DFT results

amorphous phase of InGaZnO₄ (3 K/ps quench), In atom (neighbours O at 2.03, 2.11, 2.17 and 2.23 Å; H at 2.02 Å; nearest metal In at 3.14 Å; 2.02 Å from the defect) at an O vacancy holding one H (charge +1; as H on metal; the missing O was bonded to 3 In; nearest metals In at 2.1 Å, In at 2.1 Å, In at 2.2 Å, Zn at 2.9 Å and Ga at 3.4 Å); HSE06 ΔSCF on r2SCAN geometries (remark: not checked against measurements; a learned potential made the glass; without the cell's charged background, about 0.2 eV higher per unit of positive charge); core-level In 3d binding-energy shift (relative to its element's mean in the defect-free film) 0.74 eV